{"formula": "ZnPd2Ag", "sg": "Fm-3m", "case": "keeping the MgPd2Ag lattice", "xc": "r²SCAN", "⟨dNN⟩ [Å]": 2.741, "⟨d⟩ from the Zn site to its 8 NNs [Å]": 2.741}
{"formula": "BaS", "sg": "P6_3/mmc", "case": "[0001]–[11-20] shear strain: +2.25%", "xc": "HSE06", "⟨dNN⟩ [Å]": 3.160, "minimum first-shell distance around S [Å]": 3.160, "distance from S to its farthest first-shell neighbor [Å]": 3.220}
{"formula": "VNb5Sn2", "sg": "P-4m2", "case": "+0.8% biaxial strain in the (100) plane", "xc": "r²SCAN", "remark": "doubtful: the cells may differ in a second way, such as a distortion that only some of them made, so their differences needn't come from the stated change", "⟨dNN⟩ [Å]": 2.659, "minimum first-shell distance around Sn [Å]": 2.918, "distance from Sn to its farthest first-shell neighbor [Å]": 2.966, "ε⊥ (normal to the (100) plane) [%]": -0.989}
{"formula": "Ag2CdSnS4", "sg": "Ama2", "case": "keeping the Ag2ZnSnS4 lattice", "xc": "r²SCAN", "⟨dNN⟩ [Å]": 2.415, "⟨d⟩ from the Cd site to its 4 NNs [Å]": 2.506}
{"formula": "ordered In2.5Ga0.5Te4", "sg": "I-4", "case": "+3% [001] uniaxial strain, lateral dimensions fixed", "xc": "r²SCAN", "⟨dNN⟩ [Å]": 2.820, "minimum first-shell distance around In [Å]": 2.837, "distance from In to its farthest first-shell neighbor [Å]": 3.311}
{"formula": "Ca4MgCdP2As2", "sg": "Cm", "case": "+1% (001) biaxial strain, out-of-plane dimension fixed", "xc": "HSE06", "⟨dNN⟩ [Å]": 2.742, "minimum first-shell distance around P [Å]": 2.548, "distance from P to its farthest first-shell neighbor [Å]": 2.979}
{"formula": "Mn8Ge", "sg": "I4/mmm", "case": "+1.6% (001) biaxial strain, out-of-plane dimension fixed", "xc": "r²SCAN", "⟨dNN⟩ [Å]": 2.371, "minimum first-shell distance around Mn [Å]": 2.331, "distance from Mn to its farthest first-shell neighbor [Å]": 2.700}
{"formula": "Hg6S2Se3Te", "sg": "Pm", "case": "keeping the Cd6S2Se3Te lattice", "xc": "r²SCAN", "⟨dNN⟩ [Å]": 2.609, "⟨d⟩ from the Hg site to its 4 NNs [Å]": 2.654}
{"formula": "La2SbO2", "sg": "I4/mmm", "case": "keeping the Y2SbO2 lattice", "xc": "r²SCAN", "⟨dNN⟩ [Å]": 2.519, "⟨d⟩ from the La site to its 4 NNs [Å]": 2.296}
{"formula": "FeO", "sg": "I4/mmm", "case": "keeping the FeN lattice", "xc": "PBEsol", "⟨dNN⟩ [Å]": 2.001, "⟨d⟩ from the O site to its 6 NNs [Å]": 2.006}
{"formula": "MnRu8Pt2Pd", "sg": "Amm2", "case": "keeping the MnFe8Pt2Pd lattice", "xc": "r²SCAN", "⟨dNN⟩ [Å]": 2.576, "⟨d⟩ from the Ru site to its 12 NNs [Å]": 2.664}
{"formula": "MnFe7", "sg": "I4/mmm", "case": "[100]–[001] shear strain: +5.4%", "xc": "PBEsol", "⟨dNN⟩ [Å]": 2.346, "minimum first-shell distance around Fe [Å]": 2.343, "distance from Fe to its farthest first-shell neighbor [Å]": 2.485}
{"formula": "Sc3InO6", "sg": "R3", "case": "keeping the Sc3VO6 lattice", "xc": "r²SCAN", "⟨dNN⟩ [Å]": 2.032, "⟨d⟩ from the In site to its 6 NNs [Å]": 2.159}
{"formula": "Co7Ni2Cu", "sg": "P3m1", "case": "-3.6% [0001] uniaxial strain, lateral dimensions fixed", "xc": "r²SCAN", "⟨dNN⟩ [Å]": 2.400, "minimum first-shell distance around Ni [Å]": 2.414, "distance from Ni to its farthest first-shell neighbor [Å]": 2.473}
{"formula": "CrNi3Al2", "sg": "Cmmm", "case": "spins 120° spiral", "xc": "PBEsol", "⟨dNN⟩ [Å]": 2.465}
{"formula": "BaRhSeO6", "sg": "P312", "case": "keeping the BaRhTeO6 lattice", "xc": "r²SCAN", "⟨dNN⟩ [Å]": 1.967, "⟨d⟩ from the Se site to its 6 NNs [Å]": 1.849}
{"formula": "Pt5Au3", "sg": "R-3m", "case": "on the lattice of Pt5Pd3", "xc": "PBEsol", "⟨dNN⟩ [Å]": 2.752, "⟨d⟩ from the Au site to its 12 NNs [Å]": 2.755}
{"formula": "beta-WSi2", "case": "+1.6% [1-100] uniaxial strain, lateral dimensions fixed", "xc": "r²SCAN", "⟨dNN⟩ [Å]": 2.566, "minimum first-shell distance around W [Å]": 2.579, "distance from W to its farthest first-shell neighbor [Å]": 2.716}
{"formula": "Ba2CdSe2F2", "sg": "P-4m2", "case": "+3.6% shear strain between [100] and [001]", "xc": "HSE06", "⟨dNN⟩ [Å]": 2.647, "minimum first-shell distance around Ba [Å]": 2.616, "distance from Ba to its farthest first-shell neighbor [Å]": 2.661}
{"formula": "alpha-Ta2C", "case": "[1-100]–[0001] shear strain: +1.12%", "xc": "r²SCAN", "⟨dNN⟩ [Å]": 2.189, "minimum first-shell distance around Ta [Å]": 2.189, "distance from Ta to its farthest first-shell neighbor [Å]": 2.196}
{"formula": "Ti2PdNi3Al2", "sg": "P3m1", "case": "+2% uniaxial strain along [1-100], other dimensions held", "xc": "r²SCAN", "⟨dNN⟩ [Å]": 2.450, "minimum first-shell distance around Pd [Å]": 2.505, "distance from Pd to its farthest first-shell neighbor [Å]": 2.781}
{"formula": "Ag3PS4", "sg": "Pmn2_1", "case": "[001]–[010] shear strain: +6.75%", "xc": "HSE06", "⟨dNN⟩ [Å]": 2.234, "minimum first-shell distance around P [Å]": 2.040, "distance from P to its farthest first-shell neighbor [Å]": 2.057}
{"formula": "Hf3Rh4Ni", "sg": "P4/mmm", "case": "keeping the Ti3Rh4Ni lattice", "xc": "r²SCAN", "⟨dNN⟩ [Å]": 2.637, "⟨d⟩ from the Hf site to its 14 NNs [Å]": 2.814}
{"formula": "CdGeO3", "sg": "R-3c", "case": "keeping the ZnGeO3 lattice", "xc": "r²SCAN", "⟨dNN⟩ [Å]": 1.909, "⟨d⟩ from the Cd site to its 3 NNs [Å]": 2.128}
{"formula": "Hg3ZnS2Te2", "sg": "P3m1", "case": "+2.4% biaxial strain in the (0001) plane, other dimensions held", "xc": "r²SCAN", "⟨dNN⟩ [Å]": 2.588, "minimum first-shell distance around Te [Å]": 2.708, "distance from Te to its farthest first-shell neighbor [Å]": 2.851}
{"formula": "Sc6Zr3SO2", "sg": "C2/m", "case": "[001]–[010] shear strain: +6.75%", "xc": "r²SCAN", "⟨dNN⟩ [Å]": 2.265, "minimum first-shell distance around O [Å]": 2.167, "distance from O to its farthest first-shell neighbor [Å]": 2.487}
{"formula": "monoclinic BaBiO3", "sg": "C2/m", "case": "+3.6% shear strain between [010] and [100]", "xc": "r²SCAN", "⟨dNN⟩ [Å]": 2.266, "minimum first-shell distance around Ba [Å]": 2.717, "distance from Ba to its farthest first-shell neighbor [Å]": 2.939}
{"formula": "Co3Pt2", "sg": "P-3m1", "case": "+1.5% (0001) biaxial strain, out-of-plane dimension fixed", "xc": "PBEsol", "⟨dNN⟩ [Å]": 2.521, "minimum first-shell distance around Pt [Å]": 2.617, "distance from Pt to its farthest first-shell neighbor [Å]": 2.896}
{"formula": "TaSSe", "case": "sheet, +1% uniaxial strain along a shortest lattice vector", "xc": "r²SCAN", "⟨dNN⟩ [Å]": 2.511, "vertical distance between the top and bottom atoms [Å]": 3.196, "minimum first-shell distance around Se [Å]": 2.599, "distance from Se to its farthest first-shell neighbor [Å]": 2.610, "lateral strain ε_lat (in-plane) [%]": -0.343}
{"formula": "In2GaAlO6", "sg": "Cm", "case": "+1% biaxial strain in the (010) plane, other dimensions held", "xc": "r²SCAN", "⟨dNN⟩ [Å]": 1.922, "minimum first-shell distance around O [Å]": 1.786, "distance from O to its farthest first-shell neighbor [Å]": 2.189}
{"formula": "MoO3-II", "case": "[100]–[010] shear strain: +3%", "xc": "r2SCAN+rVV10", "⟨dNN⟩ [Å]": 1.759, "minimum first-shell distance around O [Å]": 1.674, "distance from O to its farthest first-shell neighbor [Å]": 1.944}
{"formula": "In3Ga2As2Sb3", "sg": "Cm", "case": "keeping the In3Al2As2Sb3 lattice", "xc": "r²SCAN", "⟨dNN⟩ [Å]": 2.608, "⟨d⟩ from the Ga site to its 4 NNs [Å]": 2.617}